DFT results

Task: estimate the GGA-PBE result for CoO [I-4m2, No. 119] (+1.2% shear strain between [110] and [001]).
Answer: magnetic moment per atom 0.0 μ_B/atom

Task: estimate the GW (G0W0 from PBE) result for MgO (-1.6% uniaxial strain along [111]).
Answer: theoretical E_gap 7.7 eV
When unstrained MgO (rock-salt, Fm-3m) is measured, the band gap is 7.8 eV (approximate).